First-principles data

* NaKRbAs (space group P6₃mc): DFT-LDA (remark: doubtful: the gap is so narrow that the bands may be inverted) effective mass of electrons 0.09 mₑ
* CClN (space group I4mm): r2SCAN+D4 (remark: doubtful) effective mass of electrons 1.24 mₑ
* SnMgO₂ (space group Pmn2₁), keeping the CdSnO₂ lattice: PBEsol+D3 (remark: doubtful) effective mass of electrons 0.59 mₑ
* Rh2O3(II)-type diindium trioxide, under +2.4% shear between [001] and [010]: r2SCAN meta-GGA effective mass of electrons 0.17 mₑ [experiment: unstrained In2O3 (Ia-3): electron mass = 0.3 m_e (density-of-states)]
* C3H3BrO2 (space group Cmc21), at 1 GPa: r2SCAN+D3(BJ) effective mass of electrons 3.00 mₑ
* HgCu₂SiSeS₂Te (space group Cm): TASK effective mass of electrons 0.26 mₑ
* Hg₂PdK₂Cl₈ (space group C2/m), (100) biaxial strain, ε∥ = +3%, ε⊥ = 0: GGA-PBEsol (remark: doubtful) effective mass of electrons 1.48 mₑ
* Nb₂Pb₃O₈ (space group R3̄m): optB88-vdW effective mass of electrons 1.81 mₑ